DFT results

Compound; Case; Theory; Remark; ΔSBH for electrons (positive = increase in effective work function) [eV]
H on O's site in a stack of monoclinic HfO2(010) between TiN(001) electrodes; d = 1.8 Å from the electrode's outermost plane, interface 1, 3 Hf + 1 Ti coordination, 9.4×10¹³ cm^-2; DFT-PBEsol; "one site in one model; only its sign was checked against measurements"; -0.22